First-principles data

Ti6PdPt (Pm-3) by HSE => formation energy from the elements -0.53 eV per atom
orthorhombic Ru2CuAl3 (Amm2) by HSE => compression modulus 177 GPa
gamma-In2S3 (P-3m1), on the lattice of Y2S3 by DFT-LDA (remark: doubtful) => near-Fermi-level density of states (DOS, window half-width ≈ 0.2 eV) 0.394 states/eV per atom
monoclinic Ba2Ag5LaSe5S (Cm), biaxially strained by +1% in the (010) plane, cell otherwise fixed by HSE => calculated Eg 2.02 eV
cubic TiIr7 (Fm-3m), -2% isotropic strain within the (001) plane by PET-OMat-S (machine-learned potential) => lowest ω_opt(Γ) (< 0 if imaginary) 93.88 1/cm
L12 Ni3Sn (Pm-3m) by GGA-PBEsol => near-Fermi-level density of states (DOS, window half-width ≈ 0.2 eV) 0.693 states/eV per atom, average Fermi velocity 1.484 10⁵ m/s, product of resistivity and electron mean free path, averaged over directions 28.55 10⁻¹⁶ Ω m²
orthorhombic NbAu2Ga (Cmmm) by HSE => calculated Eg 0.00 eV
monoclinic Ta4NbW (C2/m), biaxially strained by +1.6% in the (010) plane, cell otherwise fixed by GGA-PBEsol (remark: without LO-TO splitting) => highest-frequency Γ mode without LO–TO splitting 197 1/cm
tetragonal PtNi2Co3 (P4/mmm) by EAM (force field) (remark: without LO-TO splitting) => highest-frequency Γ mode without LO–TO splitting 304 1/cm
orthorhombic Ca3SeTe2 (Immm) by HSE => formation energy from the elements -1.95 eV per atom
trigonal Hf2TaSe3Te3 (P3m1), -4.5% isotropic strain within the (0001) plane by HSE06+D3(BJ) => strain energy Es 44.55 meV atom⁻¹, mean in-plane stress σ∥ (positive = tensile) -6.667 GPa
IrGe2 (Fm-3m), on the lattice of IrSn2 by DFT-LDA => calculated Eg 0.00 eV
rhombohedral LaAuO2 (R-3m) by DD-PBE0 => calculated smallest direct gap 4.217 eV
ScGaN2 (R3m) by HSE => calculated Eg 3.30 eV
tetragonal ZnIn2SnN4 (I-4) by HSE => electron band mass 0.08 mₑ
rhombohedral LiSc2TaO6 (R3) by GGA-PBEsol => compression modulus 115 GPa